DFT results

We ran r²SCAN on Cs2Pb2O3 (I213) and found that its high-frequency dielectric constant ε_∞ (r2SCAN) is 4.40. We ran r²SCAN on BaCuTeF (P4/nmm) and found that its formation energy from the elements is -2.14 eV/atom. We ran r2SCAN+rVV10 with independent particles and HSE06's gap, where absorption reaches 1 per μm on LiBeP (P4/nmm) (remark: by direct transitions alone, 1.27 eV above the indirect gap) and found that its E(α = 1 μm⁻¹) is 3.03 eV. We ran r²SCAN on wolframite InNbO4 and found that its magnetization M is 0.00 μB per atom. When CoBe3Zn2 (R-3m) is calculated with r²SCAN, the density ρ is 5.98 g/cm3, the formation energy with respect to competing phases is 59 meV/atom, the E_coh per atom is 3.27 eV/atom and the density of states at the Fermi level is 0.29 per eV per atom. When Zn4In2O7 (P6_3/mmc) is calculated with G0W0 from r2SCAN (with r2SCAN's spin-orbit coupling added), the smallest direct bandgap in single-shot GW (G₀W₀) with spin–orbit effects is 2.60 eV and the calculated offset of the smallest direct gap above the band gap in G0W0 with SOC is 0.01 eV. When Bi2HgTe2Se2 (R-3m) is calculated with optB88-vdW, the cell volume per atom is 30.8 Å^3/atom. We ran r²SCAN on YPtSb (P6_3mc) and found that its density ρ is 9.99 g/cm3, its formation energy with respect to competing phases is 113 meV/atom, its E_coh per atom is 5.35 eV/atom and its density of states at the Fermi level is 0.09 per eV per atom. We ran r2SCAN+rVV10 on CsSrBiCl6 (P312) and found that its calculated band-gap energy is 4.53 eV. We ran r2SCAN+U on NiMnO2 (R-3m) and found that its density ρ is 6.06 g/cm3 and its formation energy with respect to competing phases is 11 meV/atom. When Hf2ZnN (P6_3/mmc) is calculated with r2SCAN+rVV10, the calculated band-gap energy is 0.00 eV. We ran r2SCAN+rVV10 on CoTeSeBr2 (Pm) and found that its maximum local magnetic moment is 0.22 Bohr magnetons, its net magnetization is 0.03 T, its Fermi-level spin polarization magnitude is 52 % and its energy gain of the FM state over the most stable alternative spin configuration is 6 meV per magnetic atom. We ran r2SCAN+rVV10 on CsTaTe3 (P6_3/mmc) and found that its density ρ is 6.50 g/cm3, its E_coh per atom is 4.07 eV/atom and its density of states at the Fermi level is 0.36 per eV per atom. When Rb2AgTaS4 (Fddd) is calculated with HSE06, the calculated minimum direct band gap is 3.50 eV. When NaOs3O9 (P-3m1) is calculated with PBEsol, the cell volume per atom is 12.3 Å^3/atom. When NaLiTe (Pnma) is calculated with HSE06+D3, the formation energy from the elements is -1.19 eV/atom.